Q: What does harmonic transition-state theory on rev-vdW-DF2 give for the reaction N2H4* → 2 NH2* on Mo(110) precovered with 1.7 PhEt per nm² (1.75 nm² cell, PhEt: ethylbenzene) (remark: this method missed its lab check on clean surfaces' barriers; the search may have missed a lower arrangement of the layer; any barrier to entering the layer is left out)?
A: The base-10 logarithm of the reaction probability per incident gas molecule at 300 °C, if not blocked by the layer is 0.0.